compound  space group  system  theory  result
orthorhombic B$_2$NbNi  Pnma, No. 62  (102) surface plane, treated as non-magnetic  r2SCAN meta-GGA  work function 3.7 eV
cubic AgTe$_3$  Im-3m, No. 229  -  r²SCAN+rVV10  formation energy 0.0 eV/atom
Sb4Te3  R-3m  -  r²SCAN+rVV10  width of the hyperbolic range of photon energy 0.00 eV; chroma C* 3; lightness L* 88; redness a* 1; yellowness b* -2; share of sunlight that a flat surface absorbs 32 %
trigonal CCl$_2$Mo$_2$  P-3m1, No. 164  -  r²SCAN+D4  volume 17 Å³/atom
rhombohedral InSnTe  R-3m, No. 166  -  vdW-DF3-opt2  density 5.51 g/cm³; energy above competing phases 48 meV/atom; states at Fermi level 0.01 per eV per atom
orthorhombic ClCrTe$_2$  Cmcm, No. 63  -  r²SCAN+rVV10  largest atomic moment 2.88 μB; magnetisation 0.00 T; size of the spin polarisation at Fermi level 0.0 %; lead of parallel spins over the best other order -21 meV per magnetic atom
monoclinic Cs$_2$S$_2$Se$_2$Te  C2/m, No. 12  -  r²SCAN+rVV10  magnetic moment 0.0 μB/atom
monoclinic Al$_4$CO$_4$ (aluminum tetraoxycarbide)  Cm, No. 8  -  r2SCAN meta-GGA  hole mass in the heaviest direction 8.74 mₑ; holes' distance to the next band at their edge 0.87 eV; electrons' least distance to the next band, among the states near their edge 2.60 eV; holes' least distance to the next band, among the states near their edge 0.78 eV
orthorhombic B$_2$Co$_2$CrW  Pmn2$_1$, No. 31  -  DFT (PBEsol)  calculated band gap 0.0 eV
monoclinic LiSbTe$_3$Zr$_3$  P2$_1$/m, No. 11  -  r²SCAN+rVV10  volume 27 Å³/atom
Li5CdO3  P2/m  -  HSE06 hybrid DFT  calculated least direct gap 2.06 eV; density 3.38 g/cm³; energy above competing phases 41 meV/atom
cubic AcHfO$_3$  Pm-3m, No. 221  -  r²SCAN, from the optical spectrum  plasma energy of the free electrons 4.91 eV